- the aqueous cleavage of the In-N bond of In(OH)2(H2O)-NH2 (a cluster model of InN) by acid hydrolysis with H3O⁺, 3 further explicit waters, etchant at 1 mol/L, hydrolysis: LC-ωPBE-D3(BJ)/SMD//B3LYP-D4 (remark: this method missed its lab check; the metal has fewer neighbors than in many solids, so may react far more easily than its film; the metal may hold too few waters; ωB97M-V's barriers on metals are below measured ones) Gibbs energy barrier at 25 °C (largest rise from the reactants or any minimum reached first) 54.4 kJ/mol, log10 of the Eyring rate per bond in s⁻¹ (25 °C, 1 mol/L of etchant) 3.3
- MoO$_{2}$(NH)* → MoO$_{2}$* + NH* on the Mo/N-terminated β-Mo$_{2}$N(001) surface: r2SCAN+rVV10//rev-vdW-DF2 (remark: this method puts whole depositions too far uphill) reaction energy (each species adsorbed separately) -0.33 eV
- bond scission of adsorbed CCHCHCHC(C)O that gives CCHCHCC(C)O* and H* on iridium (211): RPBE//rev-vdW-DF2 activation barrier from the adsorbed reactant 0.69 eV
- surface-hydroxylated m-ZrO$_{2}$($\bar{1}$11) (4.5 OH_br/nm²), F atom (bonded to C; one of 6 alike) of intact adsorbed hexafluoroacetylacetone (enol), at a coverage of 0.75/nm²: r2SCAN+rVV10 (remark: at best metastable, as a reacted form is lower; a bond of the surface opens) bond length F-C 1.34 Å, height above the adsorbate-free surface's top heavy atom 2.9 Å
- gas-phase dissociative electron attachment e⁻ + SnMe3(O2CH) → SnMe2(O2CH) + CH3⁻: ωB97M-V//ωB97X-D3(BJ) (remark: not checked against measurements) thermochemical threshold energy at 0 K 2.94 eV
- formation of the MoOCl$_{2}$(AsH$_{3}$)⁺/O⁻ ion pair in electron collisions with free MoO$_{2}$Cl$_{2}$(AsH$_{3}$) molecules: B2GP-PLYP-D3(BJ)//ωB97X-D3(BJ) (remark: not checked against measurements) thermochemical threshold energy at 0 K 11.86 eV
- amorphous SiO2 with 4.1 OH per nm², reaction [C4H12NSi]* + Ru(dmbd)(CO)3 → [C4H12NSi]Ru(dmbd)(CO)2* + CO (Ru(dmbd)(CO)3 = tricarbonyl(2,3-dimethylbutadiene)ruthenium) at a full inhibitor layer of bis(dimethylamino)dimethylsilane (bound by SiMe2(NMe2)2 + H* → SiC4H12N* + C2H7N; 2.1 per nm²), 1.45 nm² cell: HSE06-D3(BJ)//r2SCAN+rVV10 (remark: not checked against measurements; an unconfirmed saddle; one patch of a glass that a learned potential made; the slab has a lower form) transition-state energy (relative to the separated reactants) 1.21 eV, activation barrier (from the adsorbed state) 1.97 eV
- V_O–N complex near the a-Al$_{2}$O$_{3}$/a-In$_{3}$GaZn$_{2}$O$_{8}$ interface, 6.7 Å from interface 2 on the amorphous In$_{3}$GaZn$_{2}$O$_{8}$ side: HSE06 (remark: one site in one model; this method missed its lab check) isotropic N-14 hyperfine coupling of the atom with the most spin (charge state 0) 24.1 MHz